{"compound": "reaction Ru(C6H6)* → Ru(cyclo[CCHCHCHCHCH])* + H* on Ru(0001)", "method": "harmonic transition-state theory on RPBE//rev-vdW-DF2", "remark": "an adsorbate's ring lies on the surface, and has nearly left its metal", "log10 k_b (s⁻¹ per site, unit coverages) at 300 °C": 6.2}